* an O vacancy near the interface of amorphous Al2O3 on amorphous InGa3Zn2O8, 4.0 Å into the amorphous Al2O3 from interface 2, at a site bonded to 3 Al: TASK (remark: one site in one model; a metastable level in HSE06; the same calculation in HSE06 missed its lab check) transition level above valence band of amorphous InGa3Zn2O8 (+1/0) 2.36 eV
* the reaction cyclo[CH(SiI)CHCHCHCH]* → (Cp)* + SiI* on Ni/Si-terminated NiSi(111): harmonic transition-state theory on rev-vdW-DF2 (remark: this method missed its lab check on barriers; the barrier may be too low, as DFT didn't follow the whole path) log10 of the forward rate constant in s⁻¹ (200 °C) 7.8, log10 of the forward rate constant in s⁻¹ (300 °C) 8.9, log10 of the forward rate constant in s⁻¹ (400 °C) 9.7, log10 of the backward rate constant in s⁻¹ (300 °C, per site at unit coverages) 1.0
* an adatom of Pt on free-standing monolayer h-BN: HSE most stable charge with Fermi level in mid gap 0.00 e, highest stable charge 0.00 e, lowest stable charge -1 e
* reaction Ti(CH3NCH2)(N(CH3)2)* → Ti(N(CH3)2)* + CH3NCH2* on Al-terminated Al3Ti(110): optB88-vdW//rev-vdW-DF2 (remark: this method puts whole depositions too far uphill; the program warned about an electronic state) reaction energy (each species adsorbed separately) 1.22 eV
* monoclinic HfO2, space group P21/c, doped with nickel (9.38% of cation sites) and containing 4.69% compensating oxygen vacancies, relaxed lattice parameters and positions (zero stress), one Hf29Ni3O61 SQS, no configurational averaging: r²SCAN (remark: not checked against measurements) energy relative to the polar Pca21 phase -44.6 meV per formula unit
* substrate-free 1L 2H-WSe2 with one Sn adatom: r2SCAN+rVV10 (remark: not checked against measurements) formation energy when neutral (from α-Sn) 2.48 eV
* Si–N bond cleavage by H2O, aided by H2PO4⁻(aq), in the Si(NH2)3-N(SiH3)2 cluster model of silicon nitride, 3 extra explicit H2O, [etchant] = 1 M, associative pathway: PBE0-D3(BJ)/SMD//B3LYP-D4 (remark: this method missed its lab check) Gibbs energy of the reactant complex relative to the separated reactants (25 °C) 10.9 kJ/mol, Gibbs energy of the first transition state relative to the separated reactants (Si-O forms, 25 °C) 46.0 kJ/mol, Gibbs energy of the first intermediate relative to the separated reactants (adduct, 25 °C) 8.3 kJ/mol, Gibbs energy of the second intermediate relative to the separated reactants (adduct, 25 °C) -4.8 kJ/mol, Gibbs energy of the third transition state relative to the separated reactants (H transfer, 25 °C) 20.9 kJ/mol, Gibbs energy of the third intermediate relative to the separated reactants (adduct, 25 °C) 21.0 kJ/mol
* amorphous InGaZnO_x (In/Ga/Zn molar ratio 5/1/6), In atom (bonded to 4 O and 1 H; to 6 O without the defect; 2.00 Å from the defect) at an O vacancy holding one H (charge -1; as H on metal; the missing O was bonded to 4 In; nearest metals In at 1.7 Å, In at 2.2 Å, In at 2.3 Å, In at 2.6 Å and In at 3.7 Å): LAK on r2SCAN geometries (remark: such values missed their lab check, which had only other elements; a learned potential made the glass; it may ionize in a larger cell; metals trap two of the electrons, and in HSE06 such forms are almost never as stable as charge +1) quadrupole coupling C_Q of ¹¹⁵In -284 MHz
* H at an interstitial site in a-In2O3, structure 6, 180 atoms per cell: HSE (remark: a learned potential made the glass; not checked against measurements; the RPA puts such levels lower in energy) transition level below conduction band (+1/-1, between each charge's most stable site, counting only the hydride at -1) -1.28 eV, transition level below conduction band (+1/-1, between each charge's most stable site) -1.10 eV
* Si [No. 227], ordered alloy with Ge substituting for 1 of 8 Si atoms, modeled as electrically neutral Si7Ge in a P-43m cell: RPBE mean lattice constant a (of the host's cell) 5.531 Å
* structural model 2 of the Si(110)/SiO2 interface, Si dangling bond (backed by three Si, a centre of the Pb family) near the interface, interface 1, 1.2 Å on the Si side, Fermi level at the Si valence-band top, referenced to H2 molecules: r²SCAN (remark: one site in one model; not checked against measurements) formation energy from the H-passivated site (charge +1) 1.14 eV, formation energy from the H-passivated site (charge 0) 1.03 eV, formation energy from the H-passivated site (charge -1) 1.79 eV
* wurtzite Al0.75Sc0.25N with Si on 6.25% of the cation sites and compensating vacancies on 2.08% of the cation sites, stress-free, one quasi-random Al32Sc12Si3N48 cell: r2SCAN+rVV10 longitudinal sound speed along c at open circuit 9.26 km/s
* gas-phase reaction Sc(OEt)3 → Sc(OEt)2 + OEt: ωB97M(2)//PBE0-D3(BJ) (remark: not checked against measurements) bond dissociation enthalpy at 298 K 467.4 kJ/mol
* monoclinic ZrO2 [No. 14], As atom occupying an O lattice site, charge +2, spin 1/2, on the O site with 3 Zr at a mean 2.09 Å, about C1 symmetry, nucleus: O with 3 Zr at 2.10 to 2.23 Å and 1 As at 2.28 Å, 2.28 Å from the atom with the most spin: PBEsol on HSE06 geometries (remark: this charge is never the stable one) isotropic ¹⁷O hyperfine coupling a -16.4 MHz, axial ¹⁷O hyperfine coupling b (A∥ = a + 2b) -8.57 MHz, net spin on the atom (in its Voronoi cell) 0.059 electrons
* monoclinic HfO2 [P21/c], F on O's site next to interstitial H, charge -2, on the O site with 4 Hf at 2.14 to 2.25 Å, atom: Hf with 1 H at 2.02 Å, 6 O at 2.06 to 2.33 Å and 1 F at 2.31 Å, 2.0 Å from the defect: PBEsol ΔSCF on r2SCAN geometries (remark: such values missed their lab check, which had only other elements; the frozen core may make Hf's shifts 10 to 20% too large) core-level Hf 4f binding-energy shift (relative to the perfect crystal) -1.25 eV
* aqueous cleavage of the Si-As bond of SiH2(OH)-AsH2 (a cluster model of arsenic-doped silicon) by OH⁻, 3 extra explicit H2O, [etchant] = 1 M, associative pathway: LC-ωPBE-D3(BJ)/SMD//B3LYP-D4 (remark: this method missed its lab check; the change with temperature is unreliable) log10 of the Eyring rate per bond in s⁻¹ (80 °C, 1 mol/L of etchant) 4.6
* the aqueous cleavage of the Ti-N bond of Ti(OH)3-NH2 (a cluster model of the oxidised surface of a nitride of Ti) by HF, 3 further explicit waters, etchant at 1 mol/L, a path on which the metal first binds the new group: r2SCAN-D4/SMD//B3LYP-D4 (remark: this method missed its lab check; the metal has fewer neighbors than in many solids, so may react far more easily than its film; the metal may hold too few waters; ωB97M-V's barriers on metals are below measured ones) Gibbs energy barrier at 25 °C (largest rise from the reactants or any minimum reached first) 27.9 kJ/mol, log10 of the Eyring rate per bond in s⁻¹ (25 °C, 1 mol/L of etchant) 7.9
* (101)-oriented α-cristobalite SiO2 with 4.9 × 10¹⁴ surface Si-CH3 groups/cm², surface O atom (bonded to 2 Si, and to Al of the adsorbate; 1.5 Å below the adsorbate-free surface's top heavy atom) beside intact adsorbed AlCl3, at a coverage of 0.61/nm²: r2SCAN on r2SCAN+rVV10 geometries Bader charge of O (ground state) -1.67 e, Bader charge of O (with the core hole, counting its charge) -0.97 e
* cleavage of the In–As bond by HCl in water for the In(OH)2(H2O)-AsH2 cluster model of InAs, reactants plus 3 explicit H2O, preformed etchant complex conc. 1 M, incoming group attaches to the metal first: r2SCAN-D4/SMD//B3LYP-D4 (remark: this method missed its lab check; includes the metal's uptake of water; the metal may hold too few waters) Gibbs energy of the reactant complex relative to the separated reactants (25 °C) -54.5 kJ/mol, Gibbs energy of the first transition state relative to the separated reactants (In-Cl forms, 25 °C) -38.6 kJ/mol, Gibbs energy of the first intermediate relative to the separated reactants (with the bond whole and a new group other than water on the metal, 25 °C) -75.1 kJ/mol, Gibbs energy of the second transition state relative to the separated reactants (H transfer, 25 °C) 14.5 kJ/mol, Gibbs energy of the second intermediate relative to the separated reactants (with the bond whole and a new group other than water on the metal, 25 °C) -23.9 kJ/mol, Gibbs energy of the third transition state relative to the separated reactants (In-As breaks, 25 °C) -8.5 kJ/mol
* H loss from adsorbed HCOOH to give COOH* and H* on Mo(110) after preadsorption of 2.3 C5H5 per nm², A = 1.75 nm²: harmonic transition-state theory on r2SCAN+rVV10//rev-vdW-DF2 (remark: the same calculation in rev-vdW-DF2 missed its lab check on clean surfaces' barriers; any barrier to entering the layer is left out) log10 of the reaction probability per collision from the gas (300 °C, if the layer doesn't block it) 0.0
* gas-phase dissociation Ge(OEt)4⁺ → Ge(OEt)3 + OEt⁺ (rearranged): ωB97M-V//ωB97X-D3(BJ) (remark: not checked against measurements) dissociation energy at 0 K 1.02 eV
* amorphous gallium-zinc oxide (2:1 Ga:Zn), O atom (bonded to 3 Ga; 2.58 Å from the defect) at an O vacancy holding two H (charge +2; as one H on metal and a hydroxyl; the missing O was bonded to 3 Ga; nearest metals Ga at 1.6 Å, Ga at 2.0 Å, Ga at 2.3 Å, Zn at 3.1 Å and Ga at 3.2 Å): HSE06 on r2SCAN geometries (remark: such values missed their lab check; a learned potential made the glass) quadrupole coupling C_Q of ¹⁷O 5.86 MHz
* gas-phase reaction GaMe2(CH2tBu) → GaMe2 + CH2tBu: a collision-limit estimate on CCSD(T)//PBE0-D3(BJ) (remark: not checked against measurements) log10 of an upper bound on the high-pressure rate constant in s⁻¹ (200 °C) -14.6, log10 of an upper bound on the high-pressure rate constant in s⁻¹ (300 °C) -8.6, log10 of an upper bound on the high-pressure rate constant in s⁻¹ (400 °C) -4.4
* interfacial fluorine interstitial in coincidence-matched CoSi2(111)/Ti(0001) with the CoSi2 slab terminated by Si, site: most stable interstitial, area per solute: 0.86 nm², matched surface cells: 7:12, rotation: 10.9°, Ti strain: -2.2% and -2.2%: r²SCAN (remark: not checked against measurements; an idealized interface, with no sites tried inside the Ti; the partner has distorted; the host has moments that may be an artifact; the interface was relaxed in a higher electronic state) segregation energy from an interstitial site in bulk CoSi2 (negative if bound) -4.56 eV